DFT results

* bare Co(0001) surface, surface Co atom (bonded to 9 Co, and to Cl and Ti of the adsorbate; 0.2 Å above the adsorbate-free surface's top heavy atom) beside the adsorbed product of the step TiCl4 → TiCl3* + Cl*, coverage 1.19 per nm²: r2SCAN+rVV10 (remark: the product may have lower forms) shortest Co-Co bond distance 2.45 Å, maximum bond distance r_max(Co–Co) 2.53 Å, bond length between surface Co and adsorbate Cl 2.49 Å, bond length between surface Co and adsorbate Ti 3.05 Å